Simulation summary

* ordered Tl3Si0.5Ge0.5F7 (Cmmm), +2.4% biaxial strain in the (100) plane, other dimensions held: GGA-PBEsol mean biaxial stress (tension positive) 1.721 GPa
* TiCu (P-6m2), -0.8% biaxial strain in the (0001) plane: LDA (remark: doubtful) mean biaxial stress (tension positive) -1.951 GPa
* Hf3Nb2O10 (I4/mmm), +2.4% biaxial strain in the (001) plane, other dimensions held: GGA-PBEsol mean biaxial stress (tension positive) 15.02 GPa
* SrHfCu10 (P6/mmm), -1.5% biaxial strain in the (10-10) plane: LAK mean biaxial stress (tension positive) -2.545 GPa
* ordered Sn0.25Ge0.75Se0.75Te0.25 (Pm), -3% biaxial strain in the (001) plane: rev-vdW-DF2 mean biaxial stress (tension positive) -1.876 GPa
* rhombohedral Sb (R-3m), +2.25% biaxial strain in the (11-20) plane: GGA-PBE mean biaxial stress (tension positive) 1.349 GPa
* NiCu (I4_1/amd), +1.5% biaxial strain in the (001) plane: GGA-PBE (remark: doubtful) mean biaxial stress (tension positive) 1.871 GPa
* brookite TiO2, +1.6% biaxial strain in the (010) plane, other dimensions held: GGA-PBE mean biaxial stress (tension positive) 5.970 GPa
* Pt2NiCu3 (Cm), -3% biaxial strain in the (001) plane, other dimensions held: GGA-PBEsol mean biaxial stress (tension positive) -18.32 GPa
* ordered Ga1.5Al1.5NP2 (Cm), +1.6% biaxial strain in the (010) plane, other dimensions held: LDA mean biaxial stress (tension positive) 3.985 GPa
* ZrCo6Ge3Si3 (P-6m2), +2.4% biaxial strain in the (0001) plane, other dimensions held: r²SCAN mean biaxial stress (tension positive) 9.068 GPa
* LuBa2Cu3O6 (P4/mmm), -2.4% biaxial strain in the (001) plane, other dimensions held: r²SCAN mean biaxial stress (tension positive) -9.702 GPa
* GaN, +4.5% biaxial strain in the (0001) plane, other dimensions held: GGA-PBEsol (remark: doubtful) mean biaxial stress (tension positive) 17.01 GPa
* ordered Ge1.5Si1.5N4 (Pm), +3% biaxial strain in the (100) plane: GGA-PBE mean biaxial stress (tension positive) 10.29 GPa
* Cu2ZnSnSe4 (I-42m), +4.5% biaxial strain in the (001) plane, other dimensions held: GGA-PBE (remark: doubtful) mean biaxial stress (tension positive) 4.329 GPa
* ordered Sn0.5Ge0.5Se0.25S0.25Te0.5 (Pm), -1.5% biaxial strain in the (001) plane: rev-vdW-DF2 mean biaxial stress (tension positive) -1.210 GPa
* SnPbSeTe (P21/m), +2.4% biaxial strain in the (100) plane, other dimensions held: GGA-PBEsol mean biaxial stress (tension positive) 2.134 GPa
* Ni6As2P (P-6), +0.75% biaxial strain in the (0001) plane: r2SCAN+rVV10 mean biaxial stress (tension positive) 1.647 GPa
* LuSi2NbO8 (I-4m2), -3% biaxial strain in the (001) plane: GGA-PBEsol mean biaxial stress (tension positive) -13.66 GPa
* Fe2Si3 (P-4c2), +2.25% biaxial strain in the (001) plane, other dimensions held: GGA-PBEsol mean biaxial stress (tension positive) 10.33 GPa
* Pb2SnTiO6 (P4mm), -1.5% biaxial strain in the (001) plane: GGA-PBE (remark: doubtful) mean biaxial stress (tension positive) 0.126 GPa
* ordered Cd0.375Hg0.375Zn0.25Se (Cmm2), +2.4% biaxial strain in the (001) plane, other dimensions held: GGA-PBEsol mean biaxial stress (tension positive) 2.448 GPa
* Ge2Sb2Te5 (Cm), +2% biaxial strain in the (001) plane: GGA-PBEsol mean biaxial stress (tension positive) 1.898 GPa
* MgSiO3 (C2/m), -3% biaxial strain in the (100) plane: LDA mean biaxial stress (tension positive) -12.08 GPa
* TaTi4C5 (I4/mmm), +1.6% biaxial strain in the (100) plane: GFN1-xTB (tight binding) mean biaxial stress (tension positive) 8.291 GPa
* ordered W0.25Mo0.75Te2 (Pmm2), +2% biaxial strain in the (010) plane, other dimensions held: rVV10 mean biaxial stress (tension positive) 2.670 GPa
* K2HgO2 (I4/mmm), -3% biaxial strain in the (110) plane: GGA-PBEsol mean biaxial stress (tension positive) -3.324 GPa
* ZnO (P4/mmm), -2.4% biaxial strain in the (001) plane: LDA (remark: doubtful) mean biaxial stress (tension positive) -16.92 GPa
* BeZnO2 (Pmn2_1), -3% biaxial strain in the (001) plane, other dimensions held: GGA-PBE mean biaxial stress (tension positive) -13.80 GPa
* ScRuGe (P-62m), -2.4% biaxial strain in the (0001) plane: r²SCAN mean biaxial stress (tension positive) -6.528 GPa
* BaPbHf2O6 (P4/mmm), -1.5% biaxial strain in the (001) plane: GGA-PBEsol mean biaxial stress (tension positive) -6.455 GPa
* Ge7Si5 (Cm), -3.6% biaxial strain in the (001) plane, other dimensions held: GGA-PBEsol mean biaxial stress (tension positive) -8.280 GPa